With r2SCAN+rVV10, we obtain for the reaction BH3(g) → BH2* + H* (dissociative adsorption; BH2 goes to the Ge atom and H to the Si atom) at the two atoms of one dimer (bare Si and bare Ge) on clean (001) surface of silicon with 2×1 periodicity (in-plane supercell area 2.36 nm²) a R(B-Ge) in the transition-state geometry, new bond of 2.01 Å, a R(H-Si) in the transition-state geometry, new bond of 1.52 Å, a TS bond length of the B–H bond that is cleaved of 1.95 Å and a lower bound on the imaginary frequency of the transition state of 308 1/cm.